{"formula": "Fe7Al", "sg": "P4/mmm", "xc": "r²SCAN", "magnetic moment per atom [Bohr magnetons per atom]": 2.3}
{"formula": "Bi8AgPd7Y8", "sg": "F-43m, No. 216", "xc": "r²SCAN", "magnetic moment per atom [Bohr magnetons per atom]": 0.0}